Formula; System; Functional; Remark; ¹⁷O NMR quadrupolar coupling parameter C_Q [MHz]
amorphous InGaZnO4; "O atom (bonded to 3 In and 1 Ga; 3.47 Å from the defect) at interstitial H (charge +1; as a hydroxyl; nearest metals In at 2.5 Å, In at 2.7 Å, Ga at 2.7 Å, Ga at 2.9 Å and In at 3.1 Å)"; HSE06 on r2SCAN geometries; "such values missed their lab check; a learned potential made the glass"; -2.51